Simulation summary

product complex of the gas-phase ligand exchange Pt(acac)2 + BH3 → PtH(acac) + BH2OC(CH3)(CHC(CH3)(O)), singlet; acac: acetylacetonate by ωB97X-D3(BJ) → entropy change from the isolated reactants at 298 K and 1 bar -128.8 J/(mol K), r(Pt–B) for the extra bond linking the two reactants 2.50 Å, Mayer bond order of the extra platinum–boron bond connecting the two reactant fragments 0.33, r(Pt–H) for the extra bond linking the two reactants 1.67 Å, Mayer bond order of the extra platinum–hydrogen bond connecting the two reactant fragments 0.40, net charge of the first reactant fragment from Hirshfeld population analysis 0.10 e
reactant-side complex (gas-phase oxidative addition, W(CO)5 + CH3OH → WH(CH3O)(CO)5), singlet by ωB97X-D3(BJ) → entropy change from the isolated reactants at 298 K and 1 bar -145.2 J/(mol K), net charge of the first reactant fragment from Hirshfeld population analysis -0.23 e
intermediate species in the gas-phase formation of Al(SiH2Cl)(CH3)2 from Al(CH3)2Cl and SiH2 via insertion, singlet, with both the old and the new bonds by ωB97X-D3(BJ) → entropy change from the isolated reactants at 298 K and 1 bar -157.7 J/(mol K), net charge of the first reactant fragment from Hirshfeld population analysis -0.02 e
product complex of the gas-phase ligand exchange Rh(hfac)(CO)2 + AlH3 → RhH(CO)2 + AlH2(hfac), singlet; hfac: hexafluoroacetylacetonate by ωB97X-D3(BJ) → entropy change from the isolated reactants at 298 K and 1 bar -152.2 J/(mol K), r(Rh–Al) for the extra bond linking the two reactants 2.39 Å, Mayer bond order of the extra rhodium–aluminum bond connecting the two reactant fragments 0.65, r(Rh–H) for the extra bond linking the two reactants 1.64 Å, Mayer bond order of the extra rhodium–hydrogen bond connecting the two reactant fragments 0.61, net charge of the first reactant fragment from Hirshfeld population analysis -0.01 e
reactant complex of the gas-phase protolysis Ni(acac)2 + CH3OH → Ni(CH3O)(acac) + Hacac, triplet; Hacac: acetylacetone (enol), acac: acetylacetonate by ωB97X-D3(BJ) (ωB97X-V for some structures) (remark: a ground state's spin is unsure) → entropy change from the isolated reactants at 298 K and 1 bar -161.0 J/(mol K)
product complex of the gas-phase reaction HfI4 + Si(OCH3)(OSiH3)3 → Hf(OSi(OSiH3)3)I3 + CH3I, singlet; second reactant: a molecular model of a methoxy group; surface modeled: silica by ωB97X-D3(BJ) → entropy change from the isolated reactants at 298 K and 1 bar -217.6 J/(mol K), r(Hf–O) for the extra bond linking the two reactants 2.34 Å, Mayer bond order of the extra hafnium–oxygen bond connecting the two reactant fragments 0.29, net charge of the first reactant fragment from Hirshfeld population analysis 0.17 e
the reactant complex of the gas-phase ligand exchange Nb((CH3)3CN)(N(CH3)2)3 + BH3 → NbH((CH3)3CN)(N(CH3)2)2 + BH2N(CH3)2, singlet by ωB97X-D3(BJ) → entropy change from the isolated reactants at 298 K and 1 bar -162.3 J/(mol K), r(Nb–B) for the extra bond linking the two reactants 2.54 Å, Mayer bond order of the extra niobium–boron bond connecting the two reactant fragments 0.18, r(N–B) for the extra bond linking the two reactants 1.56 Å, Mayer bond order of the extra nitrogen–boron bond connecting the two reactant fragments 0.65, net charge of the first reactant fragment from Hirshfeld population analysis 0.35 e
intermediate minimum on the potential energy surface for the gas-phase ligand exchange MoO2F2 + AlH3 → MoH(O)2F + AlH2F, singlet, with both the old and the new bonds by ωB97X-D3(BJ) → entropy change from the isolated reactants at 298 K and 1 bar -143.3 J/(mol K), r(Mo–Al) for the extra bond linking the two reactants 2.95 Å, Mayer bond order of the extra molybdenum–aluminum bond connecting the two reactant fragments 0.21, net charge of the first reactant fragment from Hirshfeld population analysis -0.06 e
reactant complex of the gas-phase reaction Ru(cyclo[CHCHCHCHN])(EtCp) + C6H5OH → Ru(OC6H5)(EtCp) + cyclo[CHCHCHCHNH], singlet; second reactant: a molecular model of a phenolic hydroxyl; surface modeled: an oxidised carbon mask, or a resist by ωB97X-D3(BJ) → entropy change from the isolated reactants at 298 K and 1 bar -184.5 J/(mol K), net charge of the first reactant fragment from Hirshfeld population analysis 0.10 e
intermediate of the gas-phase reaction C6H5NH2 + SiCl(OSiH3)3 → HCl + Si(OSiH3)3(NHC6H5), singlet, whose only reacting bonds are the old H-N and the new Si-N; second reactant: a molecular model of a chloride; surface modeled: silica by ωB97X-D3(BJ) → entropy change from the isolated reactants at 298 K and 1 bar -227.9 J/(mol K), net charge of the first reactant fragment from Hirshfeld population analysis 0.35 e
intermediate formed en route from PtCl2(CO)2 and SiH4 to Pt(SiH3)Cl(CO)2 and HCl in the gas phase, singlet, whose only reacting bonds are the old Pt-Cl and the new Pt-Si by ωB97X-D3(BJ) → entropy change from the isolated reactants at 298 K and 1 bar -121.7 J/(mol K), r(Pt–H) for the extra bond linking the two reactants 1.56 Å, Mayer bond order of the extra platinum–hydrogen bond connecting the two reactant fragments 0.79, net charge of the first reactant fragment from Hirshfeld population analysis 0.03 e
reactant complex of the gas-phase reaction MoO2Br2 + SiF(OH)(OSiH3)2 → MoO2(OSiF(OSiH3)2)Br + HBr, singlet; second reactant: a molecular model of a silanol beside a fluoride; surface modeled: silica by ωB97X-D3(BJ) → entropy change from the isolated reactants at 298 K and 1 bar -209.9 J/(mol K), net charge of the first reactant fragment from Hirshfeld population analysis -0.01 e
exit-channel complex of the gas-phase PtF6 + BH3 → PtHF5 + BH2F ligand exchange, triplet by ωB97X-D3(BJ) → entropy change from the isolated reactants at 298 K and 1 bar -110.6 J/(mol K), r(F–B) for the extra bond linking the two reactants 1.60 Å, Mayer bond order of the extra fluorine–boron bond connecting the two reactant fragments 0.52, net charge of the first reactant fragment from Hirshfeld population analysis -0.05 e, excess of spin-up over spin-down electrons on the first reactant's atoms 1.92
product-side complex on the gas-phase pathway from WCl5 + Si(NH2)3 to WCl4 + SiCl(NH2)3, triplet; second reactant: a molecular model of a K centre, which is a threefold Si with an unpaired electron; surface modeled: silicon nitride by ωB97X-D3(BJ) → entropy change from the isolated reactants at 298 K and 1 bar -180.2 J/(mol K), r(W–N) for the extra bond linking the two reactants 2.27 Å, Mayer bond order of the extra tungsten–nitrogen bond connecting the two reactant fragments 0.45, net charge of the first reactant fragment from Hirshfeld population analysis -0.35 e, excess of spin-up over spin-down electrons on the first reactant's atoms 1.94
exit-channel complex of the gas-phase IrF6 + Al(CH3)2Cl → IrClF5 + Al(CH3)2F ligand exchange, quartet by ωB97X-D3(BJ) → entropy change from the isolated reactants at 298 K and 1 bar -136.9 J/(mol K), d(F–Al) of the shorter extra bond linking the two reactants 1.84 Å, MBO(F–Al) for the shorter additional inter-reactant bond 0.58, length of the longer additional bond between the reactants (F-Al) 1.88 Å, F-Al Mayer bond index for the longer of the additional bonds between the reactant fragments 0.54, r(F–Cl) for the extra bond linking the two reactants 4.02 Å
prereaction complex for gas-phase formation of Nb(CH3O)Cl4 and HCl from NbCl5 and CH3OH by protonolysis, singlet by ωB97X-D3(BJ) → entropy change from the isolated reactants at 298 K and 1 bar -144.5 J/(mol K), net charge of the first reactant fragment from Hirshfeld population analysis -0.19 e
prereaction complex for gas-phase formation of Al(CH3O)(CH3)2 and H2 from AlH(CH3)2 and CH3OH by protonolysis, singlet by ωB97X-D3(BJ) → entropy change from the isolated reactants at 298 K and 1 bar -157.5 J/(mol K), net charge of the first reactant fragment from Hirshfeld population analysis -0.30 e
the product complex of the gas-phase ligand exchange InCl3 + Zn(C2H5)2 → In(C2H5)Cl2 + Zn(C2H5)Cl, singlet by ωB97X-D3(BJ) → entropy change from the isolated reactants at 298 K and 1 bar -156.6 J/(mol K), r(Cl–Zn) for the extra bond linking the two reactants 2.34 Å, Mayer bond order of the extra chlorine–zinc bond connecting the two reactant fragments 0.55, net charge of the first reactant fragment from Hirshfeld population analysis -0.17 e
product-side complex on the gas-phase pathway from SiCl3(CH2CH2CH3) + Si(NH2)4 to SiCl2(NH2)(CH2CH2CH3) + SiCl(NH2)3, singlet; second reactant: a molecular model of an amino group; surface modeled: silicon nitride by ωB97X-D3(BJ) → entropy change from the isolated reactants at 298 K and 1 bar -155.0 J/(mol K), net charge of the first reactant fragment from Hirshfeld population analysis -0.11 e
pre-reaction complex of the gas-phase protolysis TiCl4 + (CH3)2NNH2 → Ti(CH3N(CH3)NH)Cl3 + HCl, singlet by ωB97X-D3(BJ) → entropy change from the isolated reactants at 298 K and 1 bar -179.5 J/(mol K), net charge of the first reactant fragment from Hirshfeld population analysis -0.20 e
reactant complex of the gas-phase abstraction MoH2Cp2 + NH2 → MoHCp2 + NH3, doublet by ωB97X-D3(BJ) → entropy change from the isolated reactants at 298 K and 1 bar -108.5 J/(mol K), net charge of the first reactant fragment from Hirshfeld population analysis 0.03 e, excess of spin-up over spin-down electrons on the first reactant's atoms 0.01
reactant complex of the gas-phase abstraction Ni(tmeda)Cl2 + SiH3 → Ni(tmeda)Cl + SiH3Cl, doublet; tmeda: tetramethylethylenediamine by ωB97X-D3(BJ) → entropy change from the isolated reactants at 298 K and 1 bar -169.0 J/(mol K), r(Ni–Si) for the extra bond linking the two reactants 2.27 Å, Mayer bond order of the extra nickel–silicon bond connecting the two reactant fragments 0.72, r(Cl–Si) for the extra bond linking the two reactants 2.86 Å, Mayer bond order of the extra chlorine–silicon bond connecting the two reactant fragments 0.16, net charge of the first reactant fragment from Hirshfeld population analysis 0.02 e
reactant complex of the gas-phase insertion WH2Cp2 + SiCl2 → WH(SiHCl2)Cp2, singlet by ωB97X-D3(BJ) → entropy change from the isolated reactants at 298 K and 1 bar -164.6 J/(mol K), net charge of the first reactant fragment from Hirshfeld population analysis 0.37 e
reactant complex of the gas-phase reaction Hf(CH3O)(MeCp)2(CH3) + SiH3NHSiH3 → Hf(N(SiH3)2)(CH3O)(MeCp)2 + CH4, singlet; second reactant: a molecular model of an imide bridge; surface modeled: silicon nitride by ωB97X-D3(BJ) → entropy change from the isolated reactants at 298 K and 1 bar -177.6 J/(mol K), net charge of the first reactant fragment from Hirshfeld population analysis 0.10 e